Ag3Si in P63/mmc by hybrid DFT (HSE06) → average volume per atom 16.9 A^3/atom